Computed values

aqueous cleavage of the Al-O bond of Al(OH)2(H2O)-OSi(OH)3 (a cluster model of a silicate of Al) by acetic acid, 1 M etchant, 3 more waters treated explicitly, bond from the metal to the incoming group forms first by LC-ωPBE-D3(BJ)/SMD//B3LYP-D4 (remark: this method missed its lab check; the metal has fewer neighbors than in many solids, so may react far more easily than its film; the metal may hold too few waters; ωB97M-V's barriers on metals are below measured ones; forms with a further bridge, which can be much lower, were left out) -> ΔG‡(25 °C, largest rise from reactants or any earlier minimum, incl. off-path) 41.5 kJ mol⁻¹, log10 of the per-bond transition state theory rate in s⁻¹ at 25 °C in 1 M etchant 5.5
aqueous cleavage of the B-O bond of B(OH)2-OPO(OH)2 (a cluster model of borophosphosilicate glass) by water, microsolvated by 3 additional waters, in pure water, associative channel by ωB97M-V/C-PCM//B3LYP-D4 (remark: this method missed its lab check) -> largest free energy barrier at 25 °C measured from the reactants or any preceding minimum 26.6 kJ mol⁻¹, log10 k (Eyring, per bond, k in s⁻¹, 25 °C, pure water) 8.1